The reaction Ta(NtBu)(NMe2)3 → Ta(NMe2)3* + NtBu* (Ta(NtBu)(NMe2)3 = (tert-butylimido)tris(dimethylamido)tantalum) on bare W(110) (1.13 nm² cell, gas at 10 Pa) was studied in transition-state theory on rev-vdW-DF2//r2SCAN+rVV10 (remark: this method missed its lab check on sticking probabilities; crowded by its periodic images; with estimated vibrations), where its log10(r_net / s⁻¹) per site at 150 °C, competing reactions neglected equals 3.8, its log10(r_net / s⁻¹) per site at 250 °C, competing reactions neglected equals 4.1, its log10(r_net / s⁻¹) per site at 350 °C, competing reactions neglected equals 4.0 and its log10(r_net / s⁻¹) per site at 450 °C, competing reactions neglected equals 4.0. The reaction Ru(chd)(CO)3 → Ru(chd)(CO)2* + CO (Ru(chd)(CO)3 = tricarbonyl(1,3-cyclohexadiene)ruthenium) at a full inhibitor layer of butanal (bound by butanal → C4H8O*; 0.9 per nm²) on amorphous Si3N4, surface groups: 4.3 NH2/nm² + 4.3 NH/nm² (1.16 nm² cell, gas at 10 Pa) was studied in transition-state theory on rev-vdW-DF2//r2SCAN+rVV10 (remark: not checked against measurements; an unconfirmed saddle; its edge-sharing tetrahedra may be unusually reactive; one patch of a glass that a learned potential made; the slab has a lower form; with estimated vibrations), where its log10(r_net / s⁻¹) per site at 150 °C, competing reactions neglected equals -11.9, its log10(r_net / s⁻¹) per site at 250 °C, competing reactions neglected equals -9.8 and its log10(r_net / s⁻¹) per site at 350 °C, competing reactions neglected equals -8.4. The reaction [C6H15O3Si]* + Ru(dmbd)(CO)3 → [C6H15O3Si]Ru(dmbd)(CO)2* + CO (Ru(dmbd)(CO)3 = tricarbonyl(2,3-dimethylbutadiene)ruthenium) at a full inhibitor layer of trimethoxy(propyl)silane (bound by Si(nPr)(OMe)3 → SiC6H15O3* + ½ H2; 1.9 per nm²) on pristine Ru(0001) (1.57 nm² cell, gas at 10 Pa) was studied in transition-state theory on optB88-vdW//r2SCAN+rVV10 (remark: not checked against measurements; with estimated vibrations), where its log10(r_net / s⁻¹) per site at 150 °C, competing reactions neglected equals -15.0, its log10(r_net / s⁻¹) per site at 250 °C, competing reactions neglected equals -12.7 and its log10(r_net / s⁻¹) per site at 350 °C, competing reactions neglected equals -11.1. The reaction [C5H7O2]* + Mo(NMe2)4 → NMe2* + [C5H7O2]Mo(NMe2)3* (Mo(NMe2)4 = tetrakis(dimethylamido)molybdenum) at a full inhibitor layer of acetylacetone (enol) (bound by Hacac → C5H7O2* + ½ H2; 3.4 per nm²), less one molecule per cell, on clean TiN(100) (1.78 nm² cell, gas at 10 Pa) was studied in transition-state theory on rev-vdW-DF2//r2SCAN+rVV10 (remark: not checked against measurements; an unconfirmed saddle; other bonds change too; the product can fall back, so it assumes a further step that takes 1 s; with estimated vibrations), where its log10(r_net / s⁻¹) per site at 150 °C, competing reactions neglected equals -32.6, its log10(r_net / s⁻¹) per site at 250 °C, competing reactions neglected equals -27.7 and its log10(r_net / s⁻¹) per site at 350 °C, competing reactions neglected equals -24.7. Within transition-state theory on rev-vdW-DF2//r2SCAN+rVV10, the reaction Ru(tmm)(CO)3 → Ru(CO)3* + tmm* (Ru(tmm)(CO)3 = tricarbonyl(trimethylenemethane)ruthenium) at a full inhibitor layer of 1-octanethiol (bound by OctSH → C8H17S* + ½ H2; 6.1 per nm²) on pristine Cu(111) (1.48 nm² cell, gas at 10 Pa) (remark: not checked against measurements; from a constrained structure, not a true saddle; the final products' energy is unknown; the inhibitors move aside, over an unknown barrier; with estimated vibrations) is found to have a log10(r_net / s⁻¹) per site at 150 °C, competing reactions neglected of -103.3, a log10(r_net / s⁻¹) per site at 250 °C, competing reactions neglected of -83.6 and a log10(r_net / s⁻¹) per site at 350 °C, competing reactions neglected of -70.3. The reaction Hf(NMe2)4 → HfC8H24N4(H)* (in which the surface's O-H bond parts, with what it took from the surface in brackets; Hf(NMe2)4 = tetrakis(dimethylamido)hafnium) at a full inhibitor layer of hexamethyldisilazane (bound by SiMe3(NHSiMe3) + H* → SiC3H9* + SiC3H11N; 2.5 per nm²) on amorphous HfO2 with 6.7 OH/nm² (1.19 nm² cell, gas at 10 Pa) was studied in transition-state theory on r2SCAN+rVV10 (remark: not checked against measurements; a product has no bond to the surface, and might desorb; one patch of a glass that a learned potential made; the product can fall back, so it assumes a further step that takes 1 s; with estimated vibrations), where its log10(r_net / s⁻¹) per site at 150 °C, competing reactions neglected equals -14.0, its log10(r_net / s⁻¹) per site at 250 °C, competing reactions neglected equals -15.3 and its log10(r_net / s⁻¹) per site at 350 °C, competing reactions neglected equals -16.2. The reaction O-H* + PH2(tBu) → O-PH(tBu)* + H2 (PH2(tBu) = (tert-butyl)phosphine) on methylated amorphous SiO2 as a model for SiOCH, with 2.8 Si–CH3 nm⁻² and 1.4 OH nm⁻² (1.45 nm² cell, gas at 10 Pa) was studied in transition-state theory on optB88-vdW//r2SCAN+rVV10 (remark: r2SCAN+rVV10 missed its lab check on sticking probabilities; one patch of a glass that a learned potential made; the slab may have a lower form; with estimated vibrations), where its log10(r_net / s⁻¹) per site at 150 °C, competing reactions neglected equals -24.9, its log10(r_net / s⁻¹) per site at 250 °C, competing reactions neglected equals -20.4, its log10(r_net / s⁻¹) per site at 350 °C, competing reactions neglected equals -17.3 and its log10(r_net / s⁻¹) per site at 450 °C, competing reactions neglected equals -15.0. The reaction C3H9OSi* + H2 → C3H10OSi + H* at a full inhibitor layer of (dimethylamino)trimethylsilane (bound by SiMe3(NMe2) + H* → SiC3H9* + C2H7N; 2.7 per nm²) on amorphous Al2O3 with 7.2 OH/nm² (1.11 nm² cell, gas at 10 Pa) was studied in transition-state theory on HSE06-D3(BJ)//r2SCAN+rVV10 (remark: r2SCAN+rVV10 missed its lab check on layers' densities and losses; one patch of a glass that a learned potential made; the slab has a lower form), where its log10(r_net / s⁻¹) per site at 150 °C, competing reactions neglected equals -20.1, its log10(r_net / s⁻¹) per site at 250 °C, competing reactions neglected equals -15.8, its log10(r_net / s⁻¹) per site at 350 °C, competing reactions neglected equals -12.8 and its log10(r_net / s⁻¹) per site at 450 °C, competing reactions neglected equals -10.7.